Simulation summary

| Crystal | Symmetry | System | Functional | Remark | Defect formation enthalpy ΔHf [eV] |
|---|---|---|---|---|---|
| Ru5Sc4V | P4/mmm, #123 | neutral point defect Sc_Ru (site 2 of 3), 40-atom cell, from the pure elements | PBEsol | - | 1.24 |
| Al3GaPt4Sr2 | P-4m2, #115 | neutral point defect V_Pt (site 2 of 3), 30-atom cell, from the pure elements | LDA | doubtful: it includes the strain energy of another functional's geometry | 1.96 |